| Formula | Symmetry | Case | Method | Remark | Result | experiment |
|---|---|---|---|---|---|---|
| Zn$_5$STe$_4$ | R3m, #160 | +3.38% [11$\bar{2}$0]/[0001] shear strain | r2SCAN-L | - | computed minimum direct band gap 0.776 eV | - |
| Sn$_3$MgO$_4$ | Amm2, #38 | - | DFT-LDA | without LO-TO splitting | top zone-centre optical mode 574 cm^-1 | - |
| 3R-GaSe | - | +1.5% [11$\bar{2}$0]/[1$\bar{1}$00] shear strain | HSE06+D3 | - | lowest zone-center optical phonon frequency (negative if imaginary) 57.50 cm^-1 | - |
| ScAl$_4$As$_5$ | I$\bar{4}$, #82 | in the GaAl$_4$As$_5$ lattice | DD-RSH-CAM | - | computed minimum direct band gap 2.645 eV | - |
| Ba$_2$SrNa | P4mm, #99 | - | PET-MAD-S 1.6 (machine-learned potential) | - | shear modulus (VRH average) 6.23 GPa; E$_{VRH}$ 14.98 GPa; Poisson's ratio ν$_H$ in the Hill approximation 0.203; longitudinal sound speed in the polycrystalline material 2.419 km/s; speed of sound (shear waves, polycrystal) 1.477 km/s; θ$_D$ from the mean sound velocity 126.9 K | - |
| BaMgZnGa$_2$ | F222, #22 | - | r²SCAN | - | computed E$_{gap}$ 0.00 eV | - |
| ScPd$_5$S | P4/mmm, #123 | - | GGA-PBEsol | without LO-TO splitting | top zone-centre optical mode 293 cm^-1 | - |
| Nb$_2$Si$_3$C$_5$ | R3m, #160 | - | HSE | - | computed E$_{gap}$ 0.00 eV | - |
| In2Ga3P2As3 | Imm2 | +2% biaxial strain in the (001) plane, other dimensions held | HSE | - | computed E$_{gap}$ 0.85 eV | - |
| Ta$_2$S$_5$ | Cmmm, #65 | - | SevenNet-0 (machine-learned potential) | doubtful: it relaxed to a cell whose proportions differ from the given one's by over 8%; without LO-TO splitting | top zone-centre optical mode 414 cm^-1 | - |
| RuAl$_3$ | Pmmn, #59 | in the AgAl$_3$ lattice | r²SCAN | - | N(E) within ~0.2 eV of E$_F$ 0.598 states/eV per atom | - |
| tetragonal double perovskite Ba$_2$YTaO$_6$ | - | - | G0W0+BSE | - | binding energy of the lowest zero-momentum exciton 0.627 eV; n$_{BSE}$(589 nm) 2.134 | - |
| Cs2ZrF6 | P-3m1 | on the lattice of Cs2TiF6 | vdW-DF-C09 | - | computed E$_{gap}$ 6.80 eV | - |
| K$_3$RbBeP$_2$ | R3m, #160 | - | r2SCAN+D3(BJ)-ATM | - | average volume per atom 32.4 Å^3/atom | - |
| LiLa$_2$C$_3$O$_9$F | P$\bar{6}$m2, #187 | - | DFT-LDA | - | average volume per atom 11.2 Å^3/atom | - |
| CaBi2S4 | R-3m | - | SevenNet-l3i5+D3(BJ) (machine-learned potential) | - | shear modulus (VRH average) 23.00 GPa; E$_{VRH}$ 58.22 GPa; second-order elastic constant C$_{11}$ 83.59 GPa; second-order elastic constant C$_{12}$ 27.81 GPa; second-order elastic constant C$_{13}$ 27.04 GPa; second-order elastic constant C$_{33}$ 51.65 GPa | - |
| MoRu2Ni | P4/mmm | - | HSE | - | θ$_D$ from the mean sound velocity 537.2 K | - |
| LaPt$_2$Sn | R$\bar{3}$m, #166 | in the LaPt$_2$Ga lattice | GGA-PBEsol | - | phonon-induced electrical resistivity parallel to the basal plane at room temperature 16.93 μΩ-cm; c-axis ρ$_e$-ph at room temperature 41.03 μΩ-cm; λ$_e$-ph 0.628; electronic MFP λ$_e$ (T = 300 K) 5.675 nm | - |
| AgAlSe$_2$ | P4$_2$/m, #84 | - | WC | without LO-TO splitting | top zone-centre optical mode 437 cm^-1 | - |
| Al$_4$NAs$_3$ | Amm2, #38 | ε$_{biax}$ = +1.5% in the (001) plane | mBEEF | doubtful: the gap is so narrow that the bands may be crossed or inverted | computed minimum direct band gap 0.084 eV | - |
| PbNb$_2$O$_6$ | C2/m, #12 | - | HSE | - | computed minimum direct band gap 4.028 eV | - |
| MgTiSe$_3$ | R$\bar{3}$, #148 | in the MgSiSe$_3$ lattice | r²SCAN | - | computed minimum direct band gap 0.919 eV | - |
| Li$_3$N | Pm$\bar{3}$m, #221 | - | MACE-MPA-0 (machine-learned potential) | - | formation energy from the elements -0.38 eV/atom | Li3N (P6/mmm): formation enthalpy -164.6 kJ/mol (298 K) |
| RuCuAl2 | Fm-3m | - | PBEsol+DMFT | - | largest persistent d-electron local moment in the paramagnet 0.077 μB; maximum short-time (τ = 0) d-shell moment 1.352 μB; quasiparticle mass enhancement factor m*/m$_b$ 1.096 | - |